Simulation summary

At the r2SCAN meta-GGA level, NbMnCa$_2$O$_6$ (No. 1) shows a magnetic moment of 0.40 μB per atom.

According to DFT (PBEsol), AlMn$_4$Ti$_5$ (No. 123) has a volume of 13.4 Å³ per atom.

According to r2SCAN meta-GGA, Mn2P (Cmcm) has a magnetic moment of 0.00 μB per atom.

Experiment gives LiI (NaCl structure, Fm-3m) a shear modulus of 10.89 GPa (polycrystal, 298 K, Voigt-Reuss-Hill average of single-crystal constants, from single-crystal elastic constants) and a Young's modulus of 27.45 GPa (polycrystal, 298 K, Voigt-Reuss-Hill average of single-crystal constants, from single-crystal elastic constants). At the r2SCAN meta-GGA level, LiI (P63mc) shows a shear modulus of 6 GPa and a Young's modulus of 15 GPa.

According to r2SCAN+rVV10, Ga$_2$BiO$_5$ (No. 62) has a density of 7.75 g/cm³, an energy above competing phases of 70 meV/atom, a cohesive energy of 4.57 eV/atom and a states at Fermi level of 0.27 per eV per atom.

At the r2SCAN meta-GGA level, Bi$_4$InCuBa$_4$ (No. 2) shows a magnetic moment of 0.00 μB per atom.

According to r2SCAN meta-GGA, Ca4HfAs4 (P-1) has a magnetic moment of 0.00 μB per atom.

According to r2SCAN meta-GGA, calcium zirconium selenide (No. 10) has a formation energy of -1.85 eV per atom.

According to r2SCAN+rVV10, Ni$_4$MgS$_5$ (No. 139) has a density of 4.77 g/cm³, an energy above competing phases of 62 meV/atom and a cohesive energy of 4.37 eV/atom.

According to the RPA on a reaction (on r2SCAN's orbitals), nickel ditelluride (No. 166) (reaction: uptake_S) has an energy given off on taking up solid S by the RPA of 0.23 eV per S atom.

According to r2SCAN meta-GGA, In3C2F (P-1) has a density of 5.57 g/cm³, a cohesive energy of 4.47 eV/atom and a states at Fermi level of 0.19 per eV per atom.

In the lab, Rh2S3 (Pbcn) shows a band gap of 0.8 eV (orthorhombic, thermal gap). At the HSE06 hybrid DFT level, Rh2S3 (Pbcn) shows a calculated band gap of 1.15 eV.

At the r2SCAN+rVV10 level, Cu$_2$SrF$_6$ (No. 14) shows a calculated band gap of 1.34 eV.

At the r2SCAN meta-GGA level, CrYS$_3$ (No. 161) shows a volume of 20.5 Å³ per atom.

At the r2SCAN meta-GGA level, GeMo$_2$N$_4$ (No. 29) (spin-restricted) shows a volume of 10.9 Å³ per atom.

At the r2SCAN meta-GGA level, Sr$_2$B (No. 10) (remark: the magnetic order is undecided) shows a largest atomic moment of 0.05 μB, a magnetisation of 0.02 T and a size of the spin polarisation at Fermi level of 25 %.